Computed values

CuAu-ordered Ga0.5Al0.5As, substitutional vanadium impurity at the aluminum site, an ordered alloy | HSE06 | shortest V–As separation, defect charge -1: 2.50 Å | vanadium displacement from the lattice site in the -1 charge state: 0.14 Å